DFT results

1. AlB3N6Sc2 (P31m, #157): GGA-PBEsol (remark: doubtful: the cell and its end members may not have kept one structure) E_mix (ref. AlBN2 and ScBN2, both P3m1) 15.83 meV atom⁻¹
2. Al2B3N6Sc (P31m, #157): r²SCAN (remark: doubtful: it includes the strain energy of another functional's geometry) E_mix (ref. AlBN2 and ScBN2, both P3m1) 7.295 meV atom⁻¹